{"formula": "WAl4", "sg": "Cm", "xc": "DFT-r2SCAN", "highest phonon frequency [cm-1]": 443, "mean phonon frequency [cm-1]": 246, "Debye temperature of the mean phonon frequency [K]": 473, "widest phonon gap [cm-1]": 8, "zero point energy [meV/atom]": 45.8, "isochoric specific heat at 298 K [J/(g K)]": 0.376}
{"formula": "YBiFe2O6", "sg": "R3", "xc": "r2SCAN+U", "highest phonon frequency [cm-1]": 661, "highest longitudinal phonon frequency at gamma [cm-1]": 661, "mean phonon frequency [cm-1]": 311, "Debye temperature of the mean phonon frequency [K]": 597, "widest phonon gap [cm-1]": 34, "zero point energy [meV/atom]": 57.9}